{"formula": "CaMgLaAg", "sg": "P4mm", "case": "Cd on the Mg site (Cd_Mg), 1 in every 8 substituted", "xc": "DFT-HSE06", "substitution energy [eV]": -0.52}
{"formula": "orthorhombic iron disilicide", "case": "Ag on the Fe site (Ag_Fe) (site 2 of 2), 1 in every 8 substituted", "xc": "DFT-PBEsol", "remark": "doubtful", "substitution energy [eV]": 4.11}
{"formula": "1T-palladium diselenide", "case": "Ni on the Pd site (Ni_Pd), 1 in every 9 substituted", "xc": "r2SCAN+rVV10", "substitution energy [eV]": 0.03}
{"formula": "CaRh₄As₃", "sg": "P4/mmm", "case": "Ge on the As site (Ge_As) (8-fold site), 1 in every 12 substituted", "xc": "DFT-r2SCAN", "substitution energy [eV]": -0.28}
{"formula": "Y₉In₃N₂", "sg": "P3̄m1", "case": "Pb on the In site (Pb_In) (site 2 of 2), 1 in every 6 substituted", "xc": "DFT-PBEsol", "substitution energy [eV]": 0.03}
{"formula": "pentatungsten trisilicide", "sg": "C2/c", "case": "Ag on the W site (Ag_W) (15-fold site), 1 in every 20 substituted", "xc": "DFT-PBEsol", "substitution energy [eV]": 1.79}
{"formula": "Mg2PdO4", "sg": "Cmmm", "case": "Ir substituting for Pd, 1 in 4", "xc": "OFR2", "remark": "doubtful: it includes the strain energy of another functional's geometry", "substitution energy [eV]": 0.20}
{"formula": "Be₂GeSiP₄", "sg": "I4̄", "case": "Sn on the P site (Sn_P), 1 in every 16 substituted", "xc": "PET-OMat-S (machine-learned potential)", "substitution energy [eV]": 2.30}
{"formula": "Co₃Cu₂", "sg": "Cm", "case": "Au on the Cu site (Au_Cu) (next to 10 Co and 2 Cu), 1 in every 12 substituted", "xc": "DFT-PBEsol", "substitution energy [eV]": 0.42}
{"formula": "Pb3Zr2TiO9", "sg": "Cm", "case": "Ag substituting for Pb (7-fold site), 1 in 9", "xc": "DFT (LDA)", "remark": "doubtful: it includes the strain energy of another functional's geometry", "substitution energy [eV]": 3.52}
{"formula": "pseudobrookite magnesium dititanate", "case": "C on the O site (C_O) (next to 2 Mg and 2 Ti), 1 in every 30 substituted", "xc": "DFT-HSE06", "substitution energy [eV]": 9.14}
{"formula": "La₃Sb", "sg": "Pm3̄m", "case": "Si on the Sb site (Si_Sb), 1 in every 8 substituted", "xc": "SG4", "remark": "doubtful: it includes the strain energy of another functional's geometry", "substitution energy [eV]": 1.31}
{"formula": "Cu₃AsS₄", "sg": "Pmn2₁", "case": "Fe on the Cu site (Fe_Cu) (site 1 of 2), 1 in every 12 substituted", "xc": "DFT-HSE06", "substitution energy [eV]": 0.05}
{"formula": "Sr2Au3Ga4Sb", "sg": "C222", "case": "Zn substituting for Ga (site 1 of 3), 1 in 12", "xc": "DFT-r2SCAN", "substitution energy [eV]": 0.25}
{"formula": "Ba3RuFe2O9", "sg": "P-3m1", "case": "Co substituting for Fe, 1 in 4", "xc": "DFT-HSE06", "remark": "doubtful: it includes the strain energy of another functional's geometry", "substitution energy [eV]": 1.62}
{"formula": "Ti₂WNi", "sg": "Fm3̄m", "case": "Hf on the Ti site (Hf_Ti), 1 in every 16 substituted", "xc": "DFT-r2SCAN", "substitution energy [eV]": 0.36}
{"formula": "Sr₂CoZnO₂Se₂", "sg": "Cm", "case": "F on the O site (F_O) (next to 1 Zn), 1 in every 8 substituted", "xc": "DFT-PBEsol", "substitution energy [eV]": -0.69}
{"formula": "Cu₂TlInS₄", "sg": "I4̄", "case": "Ti on the In site (Ti_In), 1 in every 4 substituted", "xc": "r2SCAN-L", "substitution energy [eV]": -1.40}
{"formula": "Sn₂PtS₆", "sg": "C2/m", "case": "P on the S site (P_S) (next to 1 Pt and 2 Sn), 1 in every 18 substituted", "xc": "MACE-MPA-0+D3(BJ) (machine-learned potential)", "substitution energy [eV]": 1.50}
{"formula": "Ba₂UCuO₆", "sg": "I4/m", "case": "F on the O site (F_O) (4-fold site), 1 in every 18 substituted", "xc": "DFT-PBEsol", "substitution energy [eV]": -1.06}
{"formula": "MgLaCuGa", "sg": "F-43m", "case": "Ag substituting for Mg, 1 in 8", "xc": "DFT-r2SCAN", "substitution energy [eV]": 0.40}
{"formula": "TiCoSi", "sg": "P31m", "case": "Rh substituting for Si (next to 6 Co and 3 Ti), 1 in 9", "xc": "DFT-HSE06", "remark": "doubtful: it includes the strain energy of another functional's geometry", "substitution energy [eV]": 2.29}
{"formula": "Ga₅Al₃N₆P₂", "sg": "Cm", "case": "C on the P site (C_P) (next to 3 Al and 1 Ga), 1 in every 4 substituted", "xc": "PET-OMat-S (machine-learned potential)", "substitution energy [eV]": 0.47}
{"formula": "Cu2BiO4", "sg": "C2/c", "case": "Sn substituting for Bi, 1 in 4", "xc": "SevenNet-0 (machine-learned potential)", "substitution energy [eV]": -0.69}
{"formula": "beta-tin tetraborate", "case": "Al on the B site (Al_B) (site 1 of 2), 1 in every 16 substituted", "xc": "DFT-r2SCAN", "substitution energy [eV]": -0.90}
{"formula": "CaSn₂O₄", "sg": "Imma", "case": "Sb on the Sn site (Sb_Sn) (6-fold site), 1 in every 8 substituted", "xc": "PBEsol+D3(BJ)", "substitution energy [eV]": 1.79}
{"formula": "A15 tungsten", "case": "Sc on a lattice site (Sc_W) (12-fold site), 1 in every 32 substituted", "xc": "DFT-PBEsol", "substitution energy [eV]": 1.38}
{"formula": "purple plague (AuAl₂)", "sg": "Fm3̄m", "case": "Ge on the Au site (Ge_Au), 1 in every 8 substituted", "xc": "DFT-PBEsol", "substitution energy [eV]": 1.48}
{"formula": "In₄AlSb₅", "sg": "F222", "case": "Si on the In site (Si_In) (site 2 of 2), 1 in every 12 substituted", "xc": "r2SCAN+D4", "remark": "doubtful", "substitution energy [eV]": 1.69}
{"formula": "YScInN₃", "sg": "Pmmn", "case": "Sn on the In site (Sn_In), 1 in every 8 substituted", "xc": "MACE-MPA-0 (machine-learned potential)", "substitution energy [eV]": 0.46}
{"formula": "Ba5SSe4", "sg": "Immm", "case": "Cl substituting for Se (site 2 of 2), 1 in 20", "xc": "r2SCAN+D3(BJ)", "substitution energy [eV]": -0.03}
{"formula": "Ba₂ZrTiO₆", "sg": "P4mm", "case": "Bi on the Zr site (Bi_Zr), 1 in every 4 substituted", "xc": "r2SCAN+D3(BJ)", "substitution energy [eV]": 8.84}